Formula & Symmetry & Functional & E$_f$ [eV per atom] \\
\hline
intermetallic Ir$_2$PtNi & Cmcm & PBEsol & 0.10 \\
barium strontium hafnium sulfide (BaSrHfS$_4$) & P2$_1$/m & PET-MAD-S 1.6 (machine-learned potential) & -2.16 \\